Calculated properties

Formula, Space group, System, Functional, Remark, Surface energy [J/m^2], expt.
CoPtNi, Imm2, "(010) surface, 5.4 Å film", PBE, doubtful, 2.44, -
WMo2C3, P-6m2, "(11-20) surface, 8.6 Å film", PBEsol, doubtful: it includes the strain energy of another functional's geometry, 4.06, -
hexagonal LiO(11-20) surface, -, thickness t = 7.9 Å, PBEsol+D3, doubtful: it includes the strain energy of another functional's geometry, 1.23, -
Mo2CoNi, Pmmm, "(110) surface, 6.5 Å film", SevenNet-l3i5 (machine-learned potential), -, 2.03, -
TaNbC2, R-3m, "(10-10) surface, 5.4 Å film", PET-MAD-S 1.6 (machine-learned potential), -, 3.55, -
HfNi2Si2(100) surface, "I4/mmm, #139", thickness t = 3.8 Å, PBE, -, 2.02, -
anatase TiO2(110) surface, "I41/amd, #141", thickness t = 5.3 Å, PBEsol, -, 1.05, "TiO2 (anatase, I41/amd): mean surface energy 0.7 J/m²"
In2Al2BAs5(010) surface, "Cm, #8", thickness t = 4.0 Å, LDA, -, 0.61, -
CoNiSi2(100) surface, "Pmn21, #31", thickness t = 6.3 Å, PET-OMat-S (machine-learned potential), -, 1.90, -
NiNbO4, P2/c, "(001) surface, 9.9 Å film", r2SCAN, -, 1.19, -
Ga2Al3PAs4(100) surface, "I-4m2, #119", thickness t = 6.0 Å, PBEsol, -, 0.84, -
ordered CoGe0.5Si0.5(001) surface, "P21, #4", thickness t = 9.0 Å, AM05, doubtful: it includes the strain energy of another functional's geometry, 2.36, -
Cd2ZnSSe2, I-4m2, "(100) surface, 4.2 Å film", PBE, -, 0.24, -
ScAlO3(001) surface, "C2/m, #12", thickness t = 11.5 Å, PBEsol, doubtful: it includes the strain energy of another functional's geometry, 1.65, -
Cu3Sn(0001) surface, "P63/mmc, #194", thickness t = 8.6 Å, PET-OMat-S (machine-learned potential), -, 0.96, -
LiYS2(11-20) surface, "R-3m, #166", thickness t = 5.8 Å, PET-OMat-S (machine-learned potential), -, 0.97, -